Simulation summary

Q: What does LAK with a full core hole on r²SCAN geometries give for an O atom (neighbours Zn at 1.92 Å (which has 4 O), Zn at 2.03 Å (4 O), In at 2.09 Å (6 O), In at 2.28 Å (6 O); 1.77 Å from the defect) at an O vacancy (charge +2; the missing O was bonded to 1 In, 1 Ga and 2 Zn; nearest metals Zn at 1.6 Å, In at 2.3 Å, Zn at 2.3 Å, Ga at 2.7 Å and In at 3.4 Å) in amorphous InGaZnO4 (cooled at 270 K/ps) (1 eV broadening, energy scale calibrated to ZnO's measured peak) (remark: such values missed their lab check; a learned potential made the glass)?
A: The oxygen K-edge XAS onset (0.25 Mb cross-section threshold) is 531.78 eV, the absorption-weighted mean photon energy ⟨E⟩ at the O K edge from 528 to 548 eV is 538.46 eV, the energy of the 1st of 2 peaks in the oxygen K-edge X-ray absorption spectrum is 533.6 eV and the O K-edge absorption peak energy (2nd of 2 peaks) is 537.0 eV.

Task: estimate the r²SCAN with half a core hole result for an O atom (neighbours Ga at 1.84 Å (which has 4 O), Ga at 1.87 Å (4 O), In at 2.09 Å (5 O)) in amorphous mixed oxide of indium, gallium and zinc in the atomic proportions 1:3:6 (quenched, defect-free, sample ID 2, 1 eV broadening applied, energy calibrant: measured ZnO peak) (remark: such values missed their lab check; a learned potential made the glass).
Answer: oxygen K-edge XAS onset (0.25 Mb cross-section threshold) 532.71 eV, absorption-weighted mean photon energy ⟨E⟩ at the O K edge from 528 to 548 eV 539.00 eV, energy of the 1st of 3 peaks in the oxygen K-edge X-ray absorption spectrum 534.4 eV, O K-edge absorption peak energy (2nd of 3 peaks) 537.7 eV and oxygen K-edge NEXAFS peak position (3rd peak out of 3) 545.9 eV